[rev-vdW-DF2//r2SCAN+rVV10] alpha-AlF3(11-20), reaction Al* + 3 F* + 2 pyridine(g) → Al vacancy + AlF3(py)2(g) (py = pyridine) at a top Al atom (originally bonded to 5 F), in-plane supercell area: 1.39 nm2 (remark: not checked against measurements): overall reaction energy per atom removed = 0.92 eV
[HSE06-D3(BJ)//r2SCAN+rVV10] SnF4 in its bulk form [I4/mmm], etch reaction SnF4(s) + 2 H2(g) → SnH2F2(g) + 2 HF(g) (remark: only r2SCAN+rVV10 has a lab check's verdict): overall reaction energy per atom removed = 1.91 eV